Computed values

hexagonal cobalt titanium silicide Co2TiSi (space group P63/mmc) | r²SCAN | density ρ: 6.50 g/cm3 | energy relative to competing phases: 191 meV/atom | atomisation energy per atom: 5.20 eV/atom | Fermi-level density of states: 0.48 per eV per atom
(0001) trigonal potassium sodium rhodium fluoride KNa11Rh6F36 surface (space group P321) | r²SCAN (remark: may be polar) | surface energy: 0.31 J m⁻²